crystal, symmetry, case, functional, remark, result
ordered Hf0.5Zr0.5O2, Pc, "S_i, ordered alloy, at the energy minimum of the migration path", HSE, a rival form or path lies close; not checked against measurements, "lowest principal value of the defect elastic dipole, q = +2, Fermi energy at the valence-band maximum (expansion positive) 6.4 eV; median eigenvalue of P_ij for q = +2 and E_F = E_v (positive = lattice expansion) 17.8 eV; most positive principal value of the elastic dipole tensor for charge state +2, Fermi level pinned at the VBM (positive for an expansive defect) 34.4 eV"
amorphous SiO2 with 4.1 OH per nm², -, "reaction O-H* + RuO4 → O-RuO3(OH)* at a full inhibitor layer of methanesulfonic acid (bound by MeSO3H + OH* → CH3SO3* + H2O; 3.4 per nm²), 1.45 nm² cell, gas at 10 Pa", transition-state theory on r2SCAN+rVV10, "not checked against measurements; one patch of a glass that a learned potential made; the product can fall back, so it assumes a further step that takes 1 s; the slab has a lower form; with estimated vibrations", "log10 of the site-normalised net rate (s⁻¹) at 150 °C, parallel reactions not considered -28.8; log10 of the site-normalised net rate (s⁻¹) at 250 °C, parallel reactions not considered -25.6; log10 of the site-normalised net rate (s⁻¹) at 350 °C, parallel reactions not considered -23.4"
the reaction CHCCHCHC* → CCHCHC* + CH* on Al-terminated θ-CuAl2(001), -, -, rev-vdW-DF2, not checked against measurements, "reaction energy relative to isolated adsorbed species, without coadsorbate interactions 0.43 eV"
a-HfO2 (6.7 OH/nm²), -, "surface Hf atom (bonded to 7 O; 2.5 Å below the adsorbate-free surface's top heavy atom) beside intact adsorbed AlMe3, adsorbed at an areal density of 0.84/nm²", HSE06 ΔSCF on r2SCAN+rVV10 geometries, "its lab check passed, but had no case like this; one small patch, and a learned potential made the glass; its calibration, in a metal, may not carry over; a bond of the surface opens; less sure for a transition metal in a compound", Hf 4f7/2 XPS peak position on a binding-energy scale zeroed at the adsorbate-free surface's vacuum level and calibrated with one measured line 21.18 eV
2H-WSe2 (P63/mmc) with Ta on 4.17% of the W sites (6.7×10²⁰ cm⁻³), -, "bulk layered crystal, periodic array of neutral dopants, at the undoped r2SCAN+rVV10 lattice, no spin-orbit coupling", HSE06 on r2SCAN+rVV10 geometries, this method missed its lab check; the sampled k-points may miss some valleys, optical mass of the pristine host at the same hole density with compensating jellium 0.757 mₑ; unscreened free-carrier plasma energy of the dopant-free host under p-type jellium doping to the same carrier concentration 1.11 eV
ZrO2 in non-crystalline form, -, "reaction Zr-O + HCl → Zr-Cl + H-O of one molecule with one Zr-O bond, molecular precursor state at one 146° Zr–O–Zr bridge selected for a low transition state, bond to be broken 2 Å, 6 O on the attacked Zr, 2 Zr on the leaving O", r2SCAN+rVV10, a learned potential made the glass; other bonds change too, d(Zr–O) between the attacked and leaving atoms 2.08 angstrom; distance between the attacked Zr and the Cl of the molecule 3.39 angstrom; separation between the incoming molecule's Cl and the transferred H 1.30 angstrom; distance d(O–H) between the leaving and transferred atoms 2.05 angstrom
clean (001) face of TiSi2 in the C54 structure, -, "C atom (bonded to H and 2 C, and to Si of the surface) of intact adsorbed pyrrole, adsorbed at an areal density of 0.64/nm²", r2SCAN ΔSCF on r2SCAN+rVV10 geometries, "its lab check passed, but had no case like this; the thin slab distorts; the surface is metastable, as it has a lower form", C 1s core-electron binding energy (CEBE) from E_F on a scale anchored to one measured line 284.60 eV
interstitial hydrogen in amorphous indium gallium zinc oxide (In:Ga:Zn = 5:1:3), -, "in charge state +1, bonded as H–O(Zn)(In)2 with O–Zn 2.25 Å and O–In 2.33, 2.48 Å, next O 2.45 Å from H", r²SCAN, a learned potential made the glass; this method's wavenumbers just missed their lab check, ν_O-H (harmonic) 3701 cm-1; O–H bond distance 0.969 angstrom; Bader charge of H 0.56 e
wurtzite AlN, -, "V_Al-H_i associate, lowest-energy structure taken separately for each charge", HSE, the spin is unsure; not checked against measurements, transition level ε(−1/0) measured from the VBM 1.87 eV; ∂(ε(0/-1) − E_VBM)/∂P -4 meV/GPa; ∂(E_CBM − ε(0/-1))/∂P 47 meV/GPa
bare Mo(110) surface, -, "full inhibitor layer of pentanenitrile (bound by BuCN → C5H8N* + ½ H2), supercell area 1.54 nm², surface density 2.6 molecules per nm²", r2SCAN+rVV10, -, "diameter of the largest hole left once the weakest-bound molecule is removed 4.7 angstrom; van der Waals surface coverage 0.82; maximum gap diameter, d_max 2.3 angstrom; mean vertical distance from the surface to the molecules' topmost atoms 4.2 angstrom"
single Ru adatom on a pseudomorphic Rh bilayer on Ru(0001), -, -, transition-state theory on RPBE with PBEsol's prefactor, not checked against measurements; functionals disagree on its spin; the added element's arrangement is assumed, "surface-diffusion hop rate per path, lowest-barrier direction, 25 °C 1.7e+07 s⁻¹; surface-diffusion hop rate per path, lowest-barrier direction, 100 °C 2.1e+08 s⁻¹; surface-diffusion hop rate per path, lowest-barrier direction, 250 °C 3.5e+09 s⁻¹; surface-diffusion hop rate per path, lowest-barrier direction, 400 °C 1.7e+10 s⁻¹"
a-InGaZnO (In:Ga:Zn = 1:3:2), -, "O atom (bonded to 2 Ga and 1 Zn; to 3 Ga and 1 Zn without the defect; 3.11 Å from the defect) at an O vacancy holding one H (charge +1; as H on metal; the missing O was bonded to 2 In, 1 Ga and 1 Zn; nearest metals In at 2.1 Å, In at 2.2 Å, Ga at 2.2 Å, Zn at 2.6 Å and Zn at 3.6 Å)", LAK on r2SCAN geometries, such values missed their lab check; a learned potential made the glass, oxygen-17 quadrupolar coupling C_Q -3.95 MHz
reactant complex of the gas-phase reaction Hf(CH3O)3Cp + SiH(OSiH3)3 → Hf(Si(OSiH3)3)(CH3O)2Cp + CH3OH, -, singlet; second reactant: a molecular model of a hydride; surface modeled: silica, ωB97X-D3(BJ), -, "entropy difference ΔS vs. free reactants (298 K, 1 bar) -250.4 J/(mol K); bond length d_Hf–O of the additional bond between the two reacting species 2.27 angstrom; Mayer bond order of the additional Hf–O bond between the two reactants 0.31; bond length d_O–Si of the additional bond between the two reacting species 1.92 angstrom; Mayer bond order of the additional O–Si bond between the two reactants 0.55; Hirshfeld charge of the first reactant fragment 0.20 e"
the aqueous equilibrium [Cu(H2O)6]²⁺ + CHN4⁻ ⇌ [Cu(CHN4)(H2O)4]⁺ + 2 H2O, -, "ligand, in any protonation state: tetrazolate", PBE0-D3(BJ)/SMD//B3LYP-D4 with 12 explicit outer waters, the same calculation in ωB97M-V/SMD missed its lab check; the method's mean absolute error on like measurements is 2.2 log units, log10 of the complex formation constant at 25 °C 6.6
Mo3Al, Pm-3n, "randomly placed Al atoms on Mo sites, 6.2 per 100 lattice sites, or 8% of the Mo sites", GGA-PBEsol, -, "atomic RMSD from ideal lattice sites 0.03 angstrom; largest principal strain against the perfect crystal at equal volume (in any cell, uncertain by up to 2 points) 0.2 %"
the reaction cyclo[C(CH2CH3)(Si)CHCHCHCH]* → (EtCp)* + Si* on Ni/Si-terminated NiSi(111), -, -, RPBE//rev-vdW-DF2, -, transition-state energy relative to the adsorbed reactant 0.13 eV
Ti(NH)Br4/TiN(100) with mixed N/Ti termination, -, -, rev-vdW-DF2, this method missed its lab check, "formation energy relative to Ti(s), HBr(g), NH3(g) and H2(g) -8.38 eV"
InGaZnO4 (R3m) containing 1.4×10²¹ cm⁻³ of Ge_In defects (11.1% of In sites), -, "Ga and Zn ordered into separate layers, periodic impurities in the neutral charge state, lattice vectors from r2SCAN before doping, SOC off", TASK on r2SCAN geometries, not checked against measurements, "shift of the valence band maximum on doping, referenced to the host atomic cores 0.014 eV; Bloch spectral weight of the VB edge 98 %; Ge contribution to the valence band maximum 0.0 %; conduction-band shift ΔE_c relative to the undoped crystal, aligned at the host cores -0.214 eV; Bloch spectral weight of the CB edge 96 %; CBM weight on Ge 4.4 %"
the gas-phase dissociative electron attachment e⁻ + MgH(NHMe) → Mg(NHMe)⁻ + H, -, -, B2GP-PLYP-D3(BJ)//ωB97X-D3(BJ), not checked against measurements, 0 K thermochemical threshold energy 1.88 eV
low-density a-InGaZnO4 (ρ = 5.53 g/cm³), -, "O atom (bonded to 2 Ga and 1 Zn; 3.50 Å from the defect) at an O vacancy holding two H (charge 0; as two H on metals; the missing O was bonded to 3 In and 1 Ga; nearest metals Ga at 1.9 Å, In at 2.3 Å, In at 2.4 Å, In at 2.8 Å and In at 3.6 Å)", HSE06 on r2SCAN geometries, such values missed their lab check; a learned potential made the glass; includes a lasting rearrangement of the glass, oxygen-17 quadrupolar coupling C_Q 5.06 MHz
the gas-phase oxidative addition Pt(CH3)2(cod) + SiH2Cl2 → PtH(SiHCl2)(CH3)2(cod), -, "cod: 1,5-cyclooctadiene", ωB97M-V//ωB97X-D3(BJ), this method missed its lab check on activation energies, activation enthalpy at 298 K relative to the separated reactants on the singlet surface 44.3 kJ mol⁻¹
amorphous SiOCN with 11% H (modelled as Si40O40N18C10H14), -, "reaction Si-O + HF → Si-F + H-O of one molecule with one Si-O bond, at one 1.66 Å bond picked as typical, with the attacked Si bonded to 2 O, 1 N and 1 C, and the leaving O to 2 Si at an angle of 120° to the bond", transition-state theory on r2SCAN+rVV10, not checked against measurements; the glass is a bond-switching model; the attacked bond doesn't fully break; no tunnelling or back reaction, "log10 of the pre-exponential factor in s⁻¹ at 900 °C, including the zero-point contribution 12.6"
gas-phase reaction Cu(hfac)(vtms) + H2 → CuH(vtms) + Hhfac, -, "hfac: hexafluoroacetylacetonato, vtms: vinyltrimethylsilane", ωB97M-V//PBE0-D3(BJ), not checked against measurements, reaction enthalpy ΔH_r at T = 298 K 163.7 kJ mol⁻¹; Gibbs free energy change of the reaction at 298 K and 1 bar 139 kJ mol⁻¹; Gibbs free energy change of the reaction at 500 K and 1 bar 120 kJ mol⁻¹; Gibbs free energy change of the reaction at 700 K and 1 bar 102 kJ mol⁻¹
freestanding 1T-SnSe2 monolayer with one F adatom, -, -, HSE, a further charge may be stable; a charge is only barely stable, highest accessible stable charge state q 2 e; lowest thermodynamically stable charge state -1 e
N dopant on the O site at the 180° (010) domain wall in orthorhombic Pca2_1 HfO2, -, "opposite tetragonal-mode signs in the two domains, no polar-layer offset (locally Pbca), q = -1, defect at nonpolar parent coordinates (0.25, 0.25, 0.25), 4-coordinate O site, 53 Å² of DW per defect, DW motion with O crossing the cation plane", r2SCAN+rVV10, not checked against measurements, "barrier to domain-wall motion in the defect-free reference, same wall area 0.826 eV"
gaseous NiBr(NH2), -, name: amidobromonickel, ωB97M-V//ωB97X-D3(BJ), not checked against measurements; spin-contaminated; lacks the spin-orbit correction, ionisation energy (vertical) 9.64 eV
scission of AlH3Br* into AlH3* and Br* on γ-TiAl(110) terminated by Al, -, -, RPBE//rev-vdW-DF2, a bond is so stretched that an adsorbate may be little more than its pieces, transition-state energy relative to the adsorbed reactant 0.66 eV
"initially bare Si(100), with buckled dimers (p(2×2)), after adsorbing 5.1 HBr per nm²", -, "reaction HBr(g) → HBr(surface, split or whole), 1.18 nm² cell", rev-vdW-DF2//r2SCAN+rVV10, "r2SCAN+rVV10 missed its lab check on metals; a rebuilt layer, which a real surface needn't reach", mean reaction energy between zero coverage and this coverage -2.14 eV; average reaction energy from 3.4 per nm² to this coverage -0.81 eV
gas-phase reaction Li(NH2) → Li + NH2, -, -, PBE0-D3(BJ), not checked against measurements, "bond dissociation enthalpy (BDE) at 298 K 282.5 kJ mol⁻¹; reaction entropy ΔS_r (298 K, 1 bar) 109 J/(mol K)"
an isolated pair of neutral V and Ag atoms, -, "lowest electronic state found, head-on collision, by centre-of-mass energy", scalar-relativistic MP2, not checked against measurements, closest-approach distance at 10 eV 1.569 angstrom; closest-approach distance at 30 eV 1.317 angstrom; closest-approach distance at 100 eV 1.047 angstrom; closest-approach distance at 300 eV 0.816 angstrom; closest-approach distance at 1000 eV 0.601 angstrom; closest-approach distance at 3000 eV 0.4171 angstrom
ScNi2Si2, I4/mmm, "averaged over orientations, single crystal with fully diffuse surfaces", RPBE + a Boltzmann size-effect model, not checked against measurements; its bulk resistivity comes from a calculation that missed its lab check, thin-film resistivity at 295 K and 5 nm thickness 28.5 micro-ohm cm; thin-film resistivity at 295 K and 10 nm thickness 23.3 micro-ohm cm; thin-film resistivity at 295 K and 20 nm thickness 20.6 micro-ohm cm; thin-film resistivity at 295 K and 50 nm thickness 19.1 micro-ohm cm
Co substituting for Al at the Σ5 (310)[001] symmetric tilt grain boundary in CsCl-type NiAl, -, 3.86 solute atoms per nm², LDA + Landauer transport, the same calculation in r2SCAN missed its lab check on pure metals' clean boundaries; the functionals differ widely on the added resistance; what a magnetic solute adds depends strongly on the functional; may not be converged, RA of the spin-up channel alone 1.15 fΩ m²; RA_↓ 1.59 fΩ m²